Simulation summary

As measured, unstrained TiO2 (anatase, I41/amd) has a smallest direct gap of 3.5 eV. anatase TiO2 (I41/amd) (-1% biaxial strain in the (001) plane) was studied in PBE0, where its calculated Eg (direct) equals 4.870 eV.

hexagonal bromide of Millon's base was studied in HSE06, where its calculated Eg (direct) equals 2.360 eV and its hole effective mass (harmonic mean over directions) equals 0.776 m_e.

Within GW (G0W0@PBEsol), tetragonal silver thioarsenate (Ag3AsS4) (I-42m, #121) is found to have a calculated Eg (direct) of 1.165 eV.

Within HSE06, Cs4RbKSb2 (P-6m2) is found to have a calculated Eg (direct) of 0.841 eV.